DFT results

formula	system	theory	remark	log₁₀ of the forward rate constant kf (s⁻¹) at 200 °C	log₁₀ of the forward rate constant kf (s⁻¹) at 300 °C	log₁₀ of the forward rate constant kf (s⁻¹) at 400 °C	base-10 logarithm of the per-site reverse rate constant in s⁻¹ at 300 °C and unit coverages
the reaction CCHC(C)CHCCHC* → CCHC(C)CHC* + CHC* on Ru(10-11)	-	harmonic transition-state theory on r2SCAN+rVV10//rev-vdW-DF2	the same calculation in rev-vdW-DF2 missed its lab check on barriers	4.1	5.7	6.9	2.3
Mo(CH3C(O)CHC(CH2)O)(acac) dissociation to Mo(acac) + CH3C(O)CHC(CH2)O (all species adsorbed on Mo(321))	acac: acetylacetonate	harmonic transition-state theory on rev-vdW-DF2	this method missed its lab check on barriers; the barrier may be too low, as DFT didn't follow the whole path	-3.7	-0.7	1.5	-6.3